First-principles data

1. O vacancy with added H near the amorphous HfO2/amorphous SiO2 interface, a-SiO2 side of interface 1, d = 1.5 Å: HSE (remark: one site in one model; the defect moves or rebonds away from this site; includes a wider rearrangement of the stack; not checked against measurements) binding energy (positive if bound) relative to interstitial H 4.0 Å into the amorphous SiO2 (Fermi level at the CBM of amorphous HfO2) 1.65 eV